Simulation summary

* ThIr2Si2 (thorium iridium silicide) in #139, (1 0 5) surface: DFT (r2SCAN) surface energy σ 1.76 J/m^2
* La2SbBr2 in #166, (0001) surface: r2SCAN+rVV10 surface energy σ 0.10 J/m^2
* Co-Rh compound Co4Rh in #87, (1 0 0) surface: DFT (r2SCAN) surface energy σ 2.52 J/m^2
* Sr3Sn4Sb (strontium tin antimonide) in #140, (1 0 0) surface: r2SCAN+rVV10 surface energy σ 0.74 J/m^2